DFT results

freestanding 1T-PtSe<sub>2</sub> monolayer with one Hf adatom | rev-vdW-DF2 (remark: depends on the cell's size; the same atoms are lower as another defect; such values missed their lab check) | (-1/0) level relative to the valence band maximum 1.99 eV | (-1/0) level's depth below the conduction band minimum -0.69 eV | (0/-1) charge transition level relative to the vacuum level -3.87 eV
reaction Ta(Cp)* + H* → Ta* + CpH* on Al-terminated Al3Ta(110) | harmonic transition-state theory on rev-vdW-DF2 (remark: this method missed its lab check on barriers; only an estimate, as no saddle converged) | log10 of the forward reaction rate per site in s⁻¹ at unit coverages and 200 °C -17.0 | log10 of the forward reaction rate per site in s⁻¹ at unit coverages and 300 °C -11.5 | log10 of the forward reaction rate per site in s⁻¹ at unit coverages and 400 °C -7.6 | log10 of the reverse rate constant in s⁻¹ at 300 °C, per site at unit coverages 9.1
Si–Se pair (neutral atoms, isolated), lowest state identified, spin-unrestricted SCF | scalar-relativistic r²SCAN | expectation value of S² at a separation of 1.8 Å 0.00 | expectation value of S² at a separation of 2 Å 0.00
the aqueous cleavage of the Hf-N bond of Hf(OH)3-NHHf(OH)3 (a cluster model of the oxidised surface of a nitride of Hf) by HF with H3O⁺, 3 further explicit waters, etchant at 1 mol/L, its parts already together, a path on which the metal first binds the new group | ωB97M-V/C-PCM//B3LYP-D4 (remark: this method missed its lab check; the change with temperature is unreliable; rough, as its top isn't a saddle; the metal has fewer neighbors than in many solids, so may react far more easily than its film; the metal may hold too few waters; ωB97M-V's barriers on metals are below measured ones; forms with a further bridge, which can be much lower, were left out) | per-bond log10 TST rate (rate in s⁻¹) for 1 M preassociated etchant at T = 80 °C 1.2
clean Mo(110), reaction MoO2Cl2 → MoO2Cl* + Cl* at a full inhibitor layer of butylamine (bound by BuNH2 → C4H10N* + ½ H2; 5.9 per nm²), 1.54 nm² slab cell, gas phase at 10 Pa | transition-state theory on r²SCAN+rVV10 (remark: not checked against measurements; from a constrained structure, not a true saddle; the adsorbed precursor is ionized, so this holds only at about one per cell; the inhibitors move aside, over an unknown barrier; the rate leaves out the wait in a deeper state, so may be far too fast; the top may be a constrained point on the way into the layer; with estimated vibrations) | Arrhenius E<sub>a</sub> of the reaction from the adsorbed state at 400 °C 2.03 eV | log₁₀ of the Arrhenius prefactor for the surface reaction starting from the adsorbed state, in s⁻¹, at 400 °C 12.2 | log10[k(400 °C)/s⁻¹] for the adsorbed precursor state reacting -3.0
vapor-phase ligand metathesis of WOCl<sub>4</sub> with Zn(C<sub>2</sub>H<sub>5</sub>)<sub>2</sub> giving WO(C<sub>2</sub>H<sub>5</sub>)Cl<sub>3</sub> and Zn(C<sub>2</sub>H<sub>5</sub>)Cl | ωB97X-D3(BJ) | ΔS of reaction at 1 bar and 298 K -0.4 J/(mol K) | ZPE correction to ΔH<sub>rxn</sub> 3.7 kJ/mol
clean TiN (100) facet, reaction MoCl5 → MoCl4* + Cl* at a full inhibitor layer of 1,2,4-triazole (bound by triazole → C2H2N3* + ½ H2; 5.6 per nm²), less one molecule per cell,, 1.78 nm² slab cell, gas phase at 10 Pa | transition-state theory on r²SCAN+rVV10 (remark: not checked against measurements; from a constrained structure, not a true saddle; the product can fall back, so it assumes a further step that takes 1 s; with estimated vibrations) | common logarithm of the net per-site reaction rate in s⁻¹ at 250 °C, competition from other reactions ignored 4.1 | common logarithm of the net per-site reaction rate in s⁻¹ at 400 °C, competition from other reactions ignored 4.1 | common logarithm of the net per-site reaction rate in s⁻¹ at 550 °C, competition from other reactions ignored 2.2
wurtzite-type AlN containing O at 12.5% of anion sites and charge-balancing cation vacancies at 4.17% of cation sites, fully relaxed Al<sub>46</sub>N<sub>42</sub>O<sub>6</sub> supercell | LDA | clamped static relative permittivity perpendicular to the c axis 7.65 | clamped static relative permittivity along the c axis 10.22